Computed values

La₂Rh₄Zn₃ (No. 166) was studied in r2SCAN meta-GGA, where its B0 equals 116 GPa.

Nd₂IrAg (No. 11) was studied in GGA-PBEsol (remark: 4f moments left out), where its net magnetic moment μ equals 0.00 μB per atom.